Simulation summary

When scandium orthoniobate (Cmcm) (gap: own, wavelength: 2000, height: 400) is calculated with MPB, on r²SCAN, the minimum pitch between two waveguides at 2000 nm is 2198 nm.
When Ag1 Cu1 Se4 Sn1 Zn1 (I-4) (gap: HSE06, wavelength: 2000, height: 310) is calculated with MPB, on r²SCAN with the gap of HSE06, the minimum pitch between two waveguides at 2000 nm is 1601 nm.